Relaxed structures from a DFT study of Ar at the coincidence interface of Cu(111) with N-terminated TiN(111)

They can include metastable forms and reference structures, such as a clean host or a free molecule. Learned potentials proposed many of the starting structures, and made any amorphous part.

A slab (ArCu84N36Ti27), relaxed in r2SCAN with the first 30 atoms held:
148
Lattice="7.5849 4.3791 0 -7.5849 4.3791 0 0 0 34.14" pbc="T T F"
Ti -0.851 1.46 12.562
Ti -3.37 2.925 12.562
Ti 1.687 2.925 12.562
Ti -5.908 4.39 12.562
Ti -0.851 4.39 12.562
Ti 4.206 4.39 12.562
Ti -3.38 5.839 12.562
Ti 1.677 5.839 12.562
Ti -0.842 7.304 12.562
N -5.062 2.925 13.506
N -0.005 2.925 13.506
N 5.052 2.925 13.506
N -0.005 0.006 13.638
N -2.534 1.465 13.649
N 2.523 1.465 13.649
N -2.534 4.385 13.638
N 2.523 4.385 13.638
N -0.005 5.844 13.649
Cu -1.256 0.756 15.253
Cu -2.558 2.927 15.253
Cu 2.499 2.927 15.253
Cu -6.316 5.093 15.253
Cu -3.784 5.134 15.253
Cu -1.259 5.093 15.253
Cu 1.273 5.135 15.253
Cu 3.798 5.093 15.253
Cu -0.029 7.306 15.253
Cu -5.062 2.925 15.401
Cu -0.005 2.925 15.401
Cu 5.052 2.925 15.401
N -0.005 0.006 6.501
N -2.534 1.466 6.501
N 2.523 1.466 6.501
N -5.062 2.926 6.501
N -0.005 2.926 6.501
N 5.051 2.925 6.501
N -2.534 4.385 6.501
N 2.523 4.385 6.501
N -0.005 5.845 6.501
Ti 0.837 1.466 7.309
Ti -1.691 2.926 7.309
Ti 3.366 2.926 7.309
Ti -4.219 4.385 7.309
Ti 0.837 4.385 7.309
Ti 5.894 4.385 7.309
Ti -1.691 5.845 7.309
Ti 3.365 5.845 7.309
Ti 0.837 7.305 7.309
N -0.848 1.465 8.846
N -3.375 2.925 8.846
N 1.681 2.925 8.846
N -5.905 4.385 8.846
N -0.848 4.385 8.846
N 4.208 4.385 8.846
N -3.377 5.844 8.846
N 1.68 5.844 8.846
N -0.847 7.304 8.846
Ti -0.005 0.005 9.992
Ti -2.533 1.464 9.992
Ti 2.524 1.464 9.992
Ti -5.061 2.924 9.993
Ti -0.005 2.924 9.993
Ti 5.052 2.924 9.993
Ti -2.533 4.384 9.992
Ti 2.524 4.384 9.992
Ti -0.005 5.844 9.992
N 0.838 1.465 11.237
N -1.69 2.924 11.236
N 3.366 2.924 11.236
N -4.219 4.384 11.236
N 0.838 4.384 11.236
N 5.894 4.384 11.236
N -1.69 5.844 11.237
N 3.366 5.844 11.237
N 0.838 7.304 11.236
Cu -0.005 0.006 17.307
Cu -2.533 4.385 17.308
Cu 2.523 4.385 17.308
Cu -1.282 2.196 17.353
Cu 1.265 2.184 17.354
Cu 3.775 2.196 17.353
Cu -5.054 4.396 17.353
Cu 0.002 4.396 17.353
Cu 5.059 4.396 17.353
Cu -1.263 6.564 17.354
Cu 1.247 6.575 17.353
Cu 3.793 6.564 17.354
Cu -2.534 1.466 19.422
Cu -0.007 1.461 19.408
Cu 2.523 1.466 19.422
Cu -6.329 3.658 19.407
Cu -3.793 3.657 19.408
Cu -1.273 3.658 19.408
Cu 1.264 3.657 19.408
Cu 3.784 3.658 19.408
Cu 6.32 3.657 19.407
Cu -2.535 5.84 19.408
Cu -0.006 5.845 19.422
Cu 2.522 5.84 19.408
Cu -1.267 0.736 21.479
Cu 1.259 0.736 21.48
Cu -5.06 2.926 21.471
Cu -2.532 2.927 21.479
Cu -0.004 2.927 21.471
Cu 2.525 2.927 21.479
Cu 5.053 2.926 21.471
Cu -3.796 5.115 21.479
Cu -1.269 5.115 21.48
Cu 1.261 5.115 21.479
Cu 3.787 5.115 21.48
Cu -0.004 7.306 21.479
Cu -0.005 0.006 23.544
Cu -3.797 2.197 23.542
Cu -1.268 2.197 23.542
Cu 1.259 2.196 23.542
Cu 3.789 2.197 23.542
Cu -5.061 4.385 23.542
Cu -2.533 4.386 23.543
Cu -0.004 4.386 23.542
Cu 2.524 4.386 23.543
Cu 5.053 4.385 23.542
Cu -1.269 6.576 23.542
Cu 1.26 6.576 23.542
Cu -2.53 1.469 25.601
Cu -0.002 1.468 25.602
Cu 2.527 1.469 25.601
Cu -6.322 3.658 25.603
Cu -3.794 3.658 25.602
Cu -1.266 3.657 25.602
Cu 1.262 3.658 25.602
Cu 3.79 3.658 25.602
Cu 6.319 3.658 25.603
Cu -2.53 5.847 25.602
Cu -0.002 5.847 25.602
Cu 2.526 5.847 25.602
Cu -1.268 0.738 27.642
Cu 1.261 0.738 27.643
Cu -5.06 2.927 27.643
Cu -2.532 2.927 27.643
Cu -0.003 2.927 27.643
Cu 2.525 2.927 27.643
Cu 5.052 2.927 27.642
Cu -3.796 5.116 27.643
Cu -1.268 5.116 27.643
Cu 1.261 5.116 27.643
Cu 3.789 5.117 27.643
Cu -0.003 7.306 27.643
Ar -0.722 7.715 31.285

A slab (ArCu84N36Ti27), relaxed in r2SCAN with the first 30 atoms held:
148
Lattice="7.5849 4.3791 0 -7.5849 4.3791 0 0 0 34.14" pbc="T T F"
Ti -0.851 1.46 12.562
Ti -3.37 2.925 12.562
Ti 1.687 2.925 12.562
Ti -5.908 4.39 12.562
Ti -0.851 4.39 12.562
Ti 4.206 4.39 12.562
Ti -3.38 5.839 12.562
Ti 1.677 5.839 12.562
Ti -0.842 7.304 12.562
N -5.062 2.925 13.506
N -0.005 2.925 13.506
N 5.052 2.925 13.506
N -0.005 0.006 13.638
N -2.534 1.465 13.649
N 2.523 1.465 13.649
N -2.534 4.385 13.638
N 2.523 4.385 13.638
N -0.005 5.844 13.649
Cu -1.256 0.756 15.253
Cu -2.558 2.927 15.253
Cu 2.499 2.927 15.253
Cu -6.316 5.093 15.253
Cu -3.784 5.134 15.253
Cu -1.259 5.093 15.253
Cu 1.273 5.135 15.253
Cu 3.798 5.093 15.253
Cu -0.029 7.306 15.253
Cu -5.062 2.925 15.401
Cu -0.005 2.925 15.401
Cu 5.052 2.925 15.401
Ar 1.658 2.996 3.267
N -0.005 0.006 6.501
N -2.534 1.466 6.501
N 2.523 1.466 6.501
N -5.062 2.926 6.501
N -0.005 2.926 6.502
N 5.051 2.926 6.501
N -2.534 4.385 6.501
N 2.523 4.385 6.502
N -0.005 5.845 6.501
Ti 0.837 1.466 7.309
Ti -1.691 2.926 7.309
Ti 3.366 2.926 7.309
Ti -4.219 4.385 7.309
Ti 0.837 4.385 7.309
Ti 5.894 4.385 7.309
Ti -1.691 5.845 7.309
Ti 3.366 5.845 7.309
Ti 0.837 7.305 7.309
N -0.848 1.465 8.846
N -3.376 2.925 8.846
N 1.681 2.925 8.846
N -5.905 4.385 8.846
N -0.848 4.386 8.846
N 4.208 4.385 8.846
N -3.377 5.844 8.846
N 1.68 5.844 8.846
N -0.847 7.304 8.846
Ti -0.005 0.005 9.991
Ti -2.533 1.464 9.992
Ti 2.524 1.464 9.992
Ti -5.061 2.924 9.993
Ti -0.005 2.924 9.993
Ti 5.052 2.924 9.993
Ti -2.533 4.384 9.992
Ti 2.524 4.384 9.992
Ti -0.005 5.844 9.992
N 0.838 1.465 11.237
N -1.69 2.924 11.236
N 3.366 2.924 11.236
N -4.219 4.384 11.236
N 0.838 4.384 11.236
N 5.894 4.384 11.236
N -1.69 5.844 11.237
N 3.366 5.844 11.237
N 0.838 7.304 11.236
Cu -0.005 0.006 17.307
Cu -2.533 4.385 17.308
Cu 2.524 4.385 17.307
Cu -1.282 2.196 17.353
Cu 1.265 2.184 17.354
Cu 3.775 2.196 17.353
Cu -5.054 4.396 17.353
Cu 0.002 4.396 17.353
Cu 5.059 4.396 17.353
Cu -1.263 6.563 17.354
Cu 1.247 6.575 17.353
Cu 3.793 6.563 17.354
Cu -2.534 1.465 19.422
Cu -0.007 1.461 19.408
Cu 2.523 1.465 19.422
Cu -6.329 3.658 19.408
Cu -3.793 3.656 19.408
Cu -1.273 3.658 19.408
Cu 1.264 3.656 19.408
Cu 3.784 3.658 19.407
Cu 6.32 3.656 19.408
Cu -2.535 5.84 19.408
Cu -0.005 5.845 19.422
Cu 2.522 5.84 19.408
Cu -1.267 0.736 21.479
Cu 1.259 0.735 21.48
Cu -5.06 2.926 21.471
Cu -2.532 2.926 21.479
Cu -0.003 2.926 21.471
Cu 2.525 2.926 21.479
Cu 5.053 2.926 21.471
Cu -3.795 5.115 21.479
Cu -1.269 5.115 21.48
Cu 1.261 5.115 21.479
Cu 3.788 5.115 21.48
Cu -0.004 7.306 21.479
Cu -0.004 0.006 23.543
Cu -3.797 2.196 23.542
Cu -1.267 2.196 23.542
Cu 1.26 2.196 23.542
Cu 3.789 2.196 23.542
Cu -5.06 4.385 23.542
Cu -2.533 4.385 23.543
Cu -0.004 4.385 23.542
Cu 2.524 4.385 23.543
Cu 5.053 4.385 23.542
Cu -1.269 6.575 23.542
Cu 1.261 6.575 23.542
Cu -2.529 1.467 25.601
Cu -0.001 1.467 25.602
Cu 2.527 1.467 25.601
Cu -6.322 3.657 25.602
Cu -3.794 3.657 25.602
Cu -1.265 3.657 25.602
Cu 1.263 3.657 25.602
Cu 3.791 3.657 25.602
Cu 6.319 3.657 25.602
Cu -2.53 5.846 25.602
Cu -0.001 5.847 25.601
Cu 2.527 5.846 25.602
Cu -1.267 0.736 27.643
Cu 1.261 0.736 27.643
Cu -5.059 2.926 27.643
Cu -2.531 2.926 27.643
Cu -0.003 2.926 27.643
Cu 2.525 2.926 27.643
Cu 5.054 2.926 27.643
Cu -3.796 5.115 27.643
Cu -1.267 5.115 27.643
Cu 1.261 5.116 27.643
Cu 3.789 5.115 27.643
Cu -0.003 7.305 27.643

A slab (ArCu84N36Ti27), relaxed in r2SCAN with the first 30 atoms held:
148
Lattice="7.5849 4.3791 0 -7.5849 4.3791 0 0 0 34.14" pbc="T T F"
Ti -0.851 1.46 12.562
Ti -3.37 2.925 12.562
Ti 1.687 2.925 12.562
Ti -5.908 4.39 12.562
Ti -0.851 4.39 12.562
Ti 4.206 4.39 12.562
Ti -3.38 5.839 12.562
Ti 1.677 5.839 12.562
Ti -0.842 7.304 12.562
N -5.062 2.925 13.506
N -0.005 2.925 13.506
N 5.052 2.925 13.506
N -0.005 0.006 13.638
N -2.534 1.465 13.649
N 2.523 1.465 13.649
N -2.534 4.385 13.638
N 2.523 4.385 13.638
N -0.005 5.844 13.649
Cu -1.256 0.756 15.253
Cu -2.558 2.927 15.253
Cu 2.499 2.927 15.253
Cu -6.316 5.093 15.253
Cu -3.784 5.134 15.253
Cu -1.259 5.093 15.253
Cu 1.273 5.135 15.253
Cu 3.798 5.093 15.253
Cu -0.029 7.306 15.253
Cu -5.062 2.925 15.401
Cu -0.005 2.925 15.401
Cu 5.052 2.925 15.401
N -0.005 0.006 6.501
N -2.534 1.466 6.501
N 2.523 1.466 6.501
N -5.062 2.925 6.501
N -0.005 2.926 6.501
N 5.051 2.925 6.501
N -2.534 4.385 6.501
N 2.523 4.385 6.501
N -0.006 5.845 6.501
Ti 0.837 1.466 7.309
Ti -1.691 2.926 7.309
Ti 3.366 2.926 7.309
Ti -4.219 4.385 7.309
Ti 0.837 4.385 7.309
Ti 5.894 4.385 7.309
Ti -1.691 5.845 7.309
Ti 3.365 5.845 7.309
Ti 0.837 7.305 7.309
N -0.848 1.465 8.846
N -3.375 2.925 8.846
N 1.681 2.925 8.846
N -5.905 4.385 8.846
N -0.848 4.385 8.846
N 4.208 4.385 8.846
N -3.377 5.844 8.846
N 1.68 5.844 8.846
N -0.847 7.304 8.846
Ti -0.005 0.005 9.991
Ti -2.533 1.464 9.992
Ti 2.524 1.464 9.992
Ti -5.061 2.924 9.993
Ti -0.005 2.924 9.993
Ti 5.052 2.924 9.993
Ti -2.533 4.384 9.992
Ti 2.524 4.384 9.992
Ti -0.005 5.844 9.992
N 0.838 1.465 11.237
N -1.69 2.924 11.236
N 3.366 2.924 11.236
N -4.219 4.384 11.236
N 0.838 4.384 11.236
N 5.894 4.384 11.236
N -1.69 5.844 11.237
N 3.366 5.844 11.237
N 0.838 7.304 11.236
Cu -0.005 0.005 17.308
Cu -2.533 4.384 17.308
Cu 2.523 4.384 17.308
Cu -1.282 2.195 17.353
Cu 1.265 2.184 17.354
Cu 3.775 2.195 17.353
Cu -5.054 4.395 17.353
Cu 0.002 4.395 17.353
Cu 5.059 4.395 17.353
Cu -1.263 6.563 17.354
Cu 1.247 6.575 17.354
Cu 3.793 6.563 17.354
Cu -2.534 1.464 19.422
Cu -0.007 1.46 19.408
Cu 2.522 1.464 19.422
Cu -6.329 3.657 19.408
Cu -3.793 3.655 19.408
Cu -1.273 3.657 19.408
Cu 1.263 3.655 19.408
Cu 3.784 3.657 19.408
Cu 6.32 3.655 19.408
Cu -2.535 5.839 19.408
Cu -0.006 5.844 19.423
Cu 2.521 5.839 19.408
Cu -1.267 0.734 21.479
Cu 1.259 0.734 21.48
Cu -5.06 2.924 21.471
Cu -2.532 2.925 21.479
Cu -0.004 2.925 21.471
Cu 2.524 2.925 21.479
Cu 5.053 2.924 21.471
Cu -3.796 5.113 21.479
Cu -1.269 5.113 21.48
Cu 1.261 5.113 21.479
Cu 3.787 5.113 21.48
Cu -0.004 7.304 21.479
Cu -0.005 0.004 23.544
Cu -3.797 2.194 23.542
Cu -1.268 2.194 23.542
Cu 1.259 2.194 23.543
Cu 3.789 2.194 23.542
Cu -5.061 4.383 23.542
Cu -2.533 4.383 23.544
Cu -0.005 4.383 23.543
Cu 2.523 4.383 23.544
Cu 5.052 4.383 23.542
Cu -1.269 6.573 23.542
Cu 1.26 6.573 23.542
Cu -2.53 1.465 25.601
Cu -0.002 1.465 25.603
Cu 2.526 1.466 25.601
Cu -6.323 3.654 25.602
Cu -3.795 3.655 25.602
Cu -1.266 3.655 25.603
Cu 1.262 3.655 25.603
Cu 3.791 3.655 25.602
Cu 6.319 3.654 25.602
Cu -2.531 5.844 25.602
Cu -0.002 5.845 25.601
Cu 2.526 5.844 25.602
Cu -1.269 0.733 27.642
Cu 1.261 0.733 27.643
Cu -5.06 2.924 27.644
Cu -2.533 2.924 27.642
Cu -0.003 2.924 27.644
Cu 2.525 2.924 27.643
Cu 5.053 2.924 27.644
Cu -3.796 5.113 27.643
Cu -1.268 5.114 27.643
Cu 1.26 5.114 27.643
Cu 3.788 5.113 27.643
Cu -0.004 7.303 27.643
Ar -0.488 2.587 31.283
